Simulation summary

| crystal | symmetry | method | cell volume per atom [A^3/atom] |
|---|---|---|---|
| sodium ferrate(V) | #42 | r²SCAN+U | 12 |